DFT results

| Formula | Symmetry | System | Theory | Mean lithium binding energy at interstitial sites [eV] | Average Li insertion potential vs. Li metal [V] | Volume expansion upon Li insertion [%] | Number of Li atoms inserted per formula unit | Energy above competing phases after full Li insertion [meV/atom] |
|---|---|---|---|---|---|---|---|---|
| tetragonal CaCu2O4 | I41/a, no. 88 | element: Li | r2SCAN | 2.02 | 2.02 | 62.7 | 4 | 146 |